DFT results

Task: estimate the RPBE ΔSCF on r2SCAN+rVV10 geometries result for an N atom (in H3N2; bonded to 2 H and N, and to Pt of the surface) of the adsorbed product of the step N2H4 → NHNH2* + H* (N2H4 dissociates at a bond to H) on bare Pt(111) (coverage 0.94 per nm²) (remark: not checked against measurements; the program warned about the relaxation's electronic state; the product may have lower forms).
Answer: N 1s binding energy shift with respect to N bound to 2 H and another N in gaseous N₂H₄ (adsorbate-free surface's work function added) 0.27 eV

Task: estimate the HISS result for a regular Si-Si bond with added H and F near the interface of nitrided SiO2 on Si(001) (1.2 angstroms inside the silicon from interface 1) (remark: one site in one model; shallow levels aren't counted).
Answer: stable charge state throughout the Si band gap 0.00 e

Q: What does transition-state theory on HSE06-D3(BJ)//r2SCAN+rVV10 give for the ligand transfer O* + BBr3 → O-BBr2* + Br*, which hands Br to a top Hf atom (originally bonded to 6 O) on bare monoclinic HfO2(-111) (1.31 nm² cell) (remark: not checked against measurements; a higher saddle may lie on the way; the saddle covers only a later part of the step)?
A: The log10 of the rate constant (s⁻¹) from the adsorbed state at 150 °C is 8.8, the log10 of the rate constant (s⁻¹) from the adsorbed state at 250 °C is 9.5 and the log10 of the rate constant (s⁻¹) from the adsorbed state at 350 °C is 10.0.

Task: estimate the PBEsol on r2SCAN geometries result for iridium diffusion by exchange with a vacancy in Ru₂Al₃ [I4/mmm] (substitutional on the Ru site, paired with V_Ru) (remark: the same calculation in r2SCAN missed its lab check).
Answer: Q at fixed vacancy concentration 3.43 eV